{"compound": "xenotime TbPO4(100) deposited on cubic ScPtSb(110)", "method": "r2SCAN+rVV10", "work of separation [J/m²]": 1.61, "shortest interatomic distance across the interface [Å]": 2.06, "interface dipole potential [eV]": -0.153}
{"compound": "cubic Pd3Sn(111) deposited on hexagonal WSe2(0001)", "method": "r2SCAN+rVV10", "remark": "this method failed a lab check: work of separation", "work of separation [J/m²]": 0.789}
{"compound": "hexagonal MoSe2(0001) deposited on orthorhombic MgGeN2(010)", "method": "r2SCAN+rVV10", "work of separation [J/m²]": 0.365, "shortest interatomic distance across the interface [Å]": 2.97, "interface dipole potential [eV]": -0.0230}
{"compound": "orthorhombic SrCO3(100) deposited on orthorhombic Ge2ON2(110), coincidence cell 2", "method": "r2SCAN+rVV10", "work of separation [J/m²]": 0.886, "shortest interatomic distance across the interface [Å]": 1.86, "interface dipole potential [eV]": -0.960}
{"compound": "tetragonal TiAl3(001) deposited on tetragonal CoPt(001)", "method": "r2SCAN+rVV10", "work of separation [J/m²]": 5.38, "shortest interatomic distance across the interface [Å]": 2.57, "work function of the film minus that of the substrate [eV]": -1.03}
{"compound": "olivine-type Ca2GeO4(010) deposited on monoclinic HfZrO4(10-2) [ferroelectric hafnia (210)]", "method": "r2SCAN+rVV10", "work of separation [J/m²]": 2.28, "shortest interatomic distance across the interface [Å]": 2.01, "interface dipole potential [eV]": -0.889}
{"compound": "trigonal Sc2C(0001) deposited on rhombohedral Bi2Te3(0001)", "method": "r2SCAN+rVV10", "remark": "this method failed a lab check: work of separation", "work of separation [J/m²]": 1.80}
{"compound": "cubic V3Sn(110) deposited on fcc Au(111), coincidence cell 3", "method": "r2SCAN+rVV10", "work of separation [J/m²]": 4.27, "shortest interatomic distance across the interface [Å]": 2.60, "work function of the film minus that of the substrate [eV]": -1.30}